Calculations on an In atom (bonded to 6 O at 2.11 to 2.37 Å) in amorphous InGaO_x (In/Ga = 1/2) (melt-quench model no. 7, without defects) with r2SCAN with semicore states (remark: such values missed their lab check, which had only other elements; a learned potential made the glass) yield a quadrupole coupling C_Q of ¹¹⁵In of 288 MHz. With r2SCAN-D4/SMD//B3LYP-D4, we obtain for hydrolytic cleavage of the germanium–silicon bond of the SiGe model compound Ge(SiH3)(OH)2-SiH3 by H2O in an aqueous medium (associative reaction in pure water with 4 more waters included explicitly) (remark: this method missed its lab check; the change with temperature is unreliable; ωB97M-V's barriers for Ge and SiGe are far above those from measured etch rates) a log10 of the Eyring rate per bond in s⁻¹ (80 °C, in pure water) of -9.5 and a log10 of the Eyring rate per bond in s⁻¹ (160 °C, in pure water) of -7.2. Calculations on the reaction Ni(tmeda)Cl2* → Ni(tmeda)Cl* + Cl* on Al-terminated NiAl(100) (tmeda: tetramethylethylenediamine) with optB88-vdW//rev-vdW-DF2 (remark: the same calculation in rev-vdW-DF2 missed its lab check; it probably has a faster way to split) yield an activation barrier from the adsorbed reactant of 0.09 eV and an energy of the transition state relative to the gas-phase reactant of -5.22 eV. With r2SCAN+rVV10, we obtain for Ru(EtCp)2 on bare Ta(110) (undissociated, 0.81 molecules/nm²) (remark: this method missed its lab check; partly dissociated, with a bond stretched by over 18%; at best metastable, as a reacted form is lower in r2SCAN+rVV10) an adsorption energy (negative if bound) of -4.30 eV. Calculations on an O atom (bonded to 1 Ga and 3 Zn; 2.75 Å from the defect) at an O vacancy holding one H (charge +1; as H on metal; the missing O was bonded to 2 Ga and 1 Zn; nearest metals Ga at 1.7 Å, Zn at 2.0 Å, Ga at 2.9 Å, Zn at 3.1 Å and Ga at 3.4 Å) in amorphous GaZnO_x (Ga/Zn = 1/5) with HSE06 on r2SCAN geometries (remark: such values missed their lab check; a learned potential made the glass; the sign means little, as η is near 1) yield a quadrupole coupling C_Q of ¹⁷O of 2.21 MHz. With LAK on r2SCAN geometries, we obtain for the F-43m phase of BAs with Ge-for-B substitution at 3.12% of the B positions (doping level 1.1×10²¹ cm⁻³) (neutral dopants on a regular lattice, r2SCAN cell of the dopant-free crystal, SOC off) (remark: the same calculation in HSE06 missed its lab check) an optical effective mass (undoped host with as many electrons in rigid bands) of 0.376 m_e and a unscreened plasma energy (undoped host with as many electrons in rigid bands) of 2.04 eV. With r2SCAN ΔSCF, we obtain for an In atom (neighbours O at 2.07, 2.08, 2.17, 2.17 and 2.44 Å; nearest metal Ga at 3.00 Å) in amorphous InGaZnO_x (In/Ga/Zn molar ratio 4/1/1) (melt-quench model no. 6, without defects) (remark: not checked against measurements; a learned potential made the glass) a core-level In 3d binding-energy shift (relative to its element's mean in the defect-free film) of 0.36 eV. With CCSD(T)//ωB97X-D3(BJ), we obtain for gaseous SiCl3(NEt2) (name: trichloro(diethylamino)silane) (remark: not checked against measurements) an adiabatic ionization energy of 8.44 eV, an adiabatic electron affinity of 0.13 eV and an anion vertical detachment energy of 2.27 eV. Calculations on an O atom (bonded to 1 In, 1 Ga and 3 Zn; to 1 In, 1 Ga and 2 Zn without the defect; 3.19 Å from the defect) at an O vacancy (charge +2; the missing O was bonded to 4 In; nearest metals In at 2.3 Å, In at 2.4 Å, In at 2.4 Å, Zn at 2.8 Å and In at 3.3 Å) in amorphous In-Ga-Zn oxide (In:Ga:Zn = 1:1:2) with HSE06 on r2SCAN geometries (remark: such values missed their lab check; a learned potential made the glass; includes a lasting rearrangement of the glass) yield a quadrupole coupling C_Q of ¹⁷O of 2.96 MHz. With PBE0-D3(BJ) on r2SCAN+rVV10 geometries, we obtain for the reaction Si-O + NH3 → Si-NH2 + H-O of one molecule with one Si-O bond in amorphous phase of HfSiO4 (one representative site, d(Si–O) = 1.62 Å, ∠Si–O–Si = 133°, attacked Si bound to 4 O, leaving O to 2 Si) (remark: a learned potential made the glass) a theoretical gap of the cell at Γ (before the molecule comes) of 6.57 eV and a theoretical gap of the cell at Γ (with the molecule beside it, before it reacts) of 6.48 eV. With PBE0-D3(BJ)//ωB97X-D3(BJ), we obtain for the reactant-side complex (gas-phase protolysis, TaI5 + PH3 → Ta(PH2)I4 + HI) (spin multiplicity 1) (remark: not checked against measurements) an enthalpy at 298 K relative to the separated reactants of -82.8 kJ/mol. With HSE06 ΔSCF on r2SCAN geometries, we obtain for an indium–hydrogen defect pair (In_{Cd}–H_{i}) in CdTe (charge 0, atom: In with 1 H at 1.78 Å and 4 Te at 2.83 to 3.57 Å, part of the defect) (remark: such values missed their lab check, which had only other elements) a core-level In 3d binding-energy shift (relative to In on Cd's site at charge +1) of -0.82 eV. With RPBE//rev-vdW-DF2, we obtain for CH3CH2I on Ir(111) in the presence of preadsorbed EtCp (1.9 ligands/nm²) (1.61 nm² of surface per periodic cell) (remark: the same calculation in rev-vdW-DF2 missed its lab check on clean surfaces; the clean surface's cell may differ in width) a change in adsorption energy from the clean surface (positive if weaker) of 0.08 eV. With ωB97M-V/SMD//B3LYP-D4, we obtain for the aqueous cleavage of the Si-O bond of Si(SiH3)3-OH (a cluster model of silicon) by F⁻ (3 further explicit waters, etchant at 1 mol/L, associative path) (remark: this method missed its lab check; in ωB97M-V/SMD it lies below a neighboring minimum, so is no barrier from that side) a Gibbs energy of the second transition state relative to the separated reactants (Si-O breaks and 2 H transfers, 25 °C) of 80.4 kJ/mol. Calculations on an oxygen–vacancy defect pair (OAs–VAs) in GaAs (net spin moment: 0 μB for charge 0, 1 μB for charge -1) with DFT (r2SCAN) (remark: one charge is never the lowest (negative U); the same atoms are lower as another defect; this method missed its lab check) yield a transition level above valence band (0/-1) of 0.92 eV and a transition level below conduction band (0/-1) of 0.04 eV. Calculations on the reaction Si-Si + H2 → Si-H + H-Si of one molecule with one Si-Si bond in amorphous SiOₓ with x = 1.5 (modelled as Si44O66) (lowest found in a search over such bonds) with rev-vdW-DF2 on r2SCAN+rVV10 geometries (remark: the same calculation in r2SCAN+rVV10 missed its lab check on reaction energies; the glass is a bond-switching model) yield a reaction energy (from the free gas and the empty glass, negative if favourable) of -0.68 eV. Calculations on a recoiling Sb atom in GaSb [F-43m, no. 216] (single 14.3 eV recoil along [-0.2 -1 -0.57] in a 144-atom cell at 0 K, 4-fold Ga coordination, launched 29° from the vector to a bonded neighbour, initial line of flight passing 1.3 Å from the Ga atom 2.3 Å ahead) with RPBE on r2SCAN geometries (remark: not checked against measurements) yield a potential energy over the perfect crystal's (at the trajectory's highest frame) of 9.96 eV. Calculations on one Ti adatom at the triangular-microfaceted B step of the Ru(0001) surface with transition-state theory on RPBE with PBEsol's prefactor (remark: the same calculation in r2SCAN+rVV10 missed its lab check on barriers) yield a rate per path of hopping along the step's foot (25 °C) of 9.4e+08 s⁻¹, a rate per path of hopping along the step's foot (100 °C) of 4.5e+09 s⁻¹, a rate per path of hopping along the step's foot (250 °C) of 2.7e+10 s⁻¹ and a rate per path of hopping along the step's foot (400 °C) of 7.4e+10 s⁻¹. Calculations on a C atom (bonded to H and 2 C, and to 3 Mo of the surface) of intact adsorbed MgCp2 on bare Mo(110) (coverage 0.89 per nm²) with PBEsol ΔSCF on r2SCAN+rVV10 geometries (remark: not checked against measurements; partly dissociated, with a bond stretched by over 18%) yield a core-level C 1s binding-energy shift (relative to C bonded to H, 2 C and Mg in gaseous MgCp2, after adding the adsorbate-free surface's work function) of -0.26 eV. With PBEsol on HSE06 geometries, we obtain for a palladium atom occupying a gallium lattice site (PdGa) in GaP (charge 0, spin 3/2, about Td symmetry, nucleus: Ga with 4 P at 2.36 Å, 5.45 Å from the atom with the most spin, mean of 6 alike) (remark: the ground state is unsure) a net spin on the atom (in its Voronoi cell) of 0.001 electrons. With rev-vdW-DF2, we obtain for Hf(HCl)Cp(NH)Cl2 adsorbed on Hf/N-terminated HfN(100) (remark: an adsorbate's ring lies on the surface, and has nearly left its metal; some starts fell apart, so it may be short-lived) a shortest bond from adsorbate Hf to surface N of 2.16 Å, a shortest bond from adsorbate Hf to surface Hf of 3.05 Å, a shortest bond from adsorbate C to surface Hf of 2.37 Å, a shortest bond from adsorbate Cl to surface Hf of 2.62 Å, a shortest bond from adsorbate N to surface Hf of 2.13 Å and a longest C-C bond length within the adsorbate of 1.49 Å. With DD-RSH-CAM, we obtain for a germanium atom occupying an aluminum lattice site (GeAl) in GaAlSb2 [P-4m2, no. 115] (ordered phase of the alloy) (remark: this method missed its lab check) a highest stable charge of 1 e and a lowest stable charge of 0.00 e. With LAK on r2SCAN geometries, we obtain for an O atom (bonded to 3 Ga at 1.83 to 1.91 Å) (the 3rd highest in coupling of 5 such) in amorphous Ga2O3 (defect-free, quenched sample 5) (remark: such values missed their lab check; a learned potential made the glass) a quadrupole coupling C_Q of ¹⁷O of 5.68 MHz. Calculations on the band of the bend of OH bonded to Si (mixed with the Si-O stretch of OH bonded to Si; motion of the slab's own bonds; one mode per cell) at the reacting site before the step O-SiMe3* + SiH2Cl2 → O-SiH2Cl* + SiMe3Cl (earlier: SiMe3(NMe2) binds at O-H and loses NMe2 as HNMe2) on α-cristobalite SiO2(101) with 4.9 single silanols per nm² (1.6 nm² cell) with rev-vdW-DF2 (remark: such values missed their lab check in r2SCAN+rVV10) yield a harmonic wavenumber of 974 cm-1.